Calculated properties

HSE12s gives v_S⁰ in Mn2GeS4 (Fd-3m, No. 227) (28 atoms per supercell) a net spin moment of the cell of 39.89 μB and a largest spin moment on one atom of 4.564 μB.

LMBJ gives Hf_V in Ag2VPO6 (C2/m, No. 12) (site fraction 1/4) a net spin moment of the cell of 1 μB and a largest spin moment on one atom of 0.386 μB.

HSE06 predicts that Mo substituting for Cr in Cu4CrSe4 (I-42m) (1 in 4) has a net spin moment of the cell of 8 μB and a largest spin moment on one atom of 3.209 μB.

WC predicts that Bi_Hf (site 2 of 2) in HfSnO4 (Pmmm, No. 47) (site fraction 1/4) (remark: doubtful) has a net spin moment of the cell of 0.118 μB and a largest spin moment on one atom of 0.015 μB.

HLE16 gives O_F (site 2 of 6) in a sheet of ZnBi2F12 (doped with 8.33% oxygen) a net spin moment of the cell of 1 μB and a largest spin moment on one atom of 0.963 μB.

r2SCAN+D3(BJ)-ATM gives Bi_Te in Ba2SeTe (R-3m, No. 166) (site fraction 1/7) a net spin moment of the cell of 1 μB and a largest spin moment on one atom of 0.562 μB.

PBEsol+U gives Fe substituting for Ga (6-fold site) in β-Ga2O3 (C2/m) (1 in 16) a net spin moment of the cell of 5 μB and a largest spin moment on one atom of 4.186 μB.

r2SCAN predicts that Ni_Nb (3-fold site) in hexagonal perovskite Ba5Nb4O15 (site fraction 1/4) has a net spin moment of the cell of 1 μB and a largest spin moment on one atom of 0.323 μB.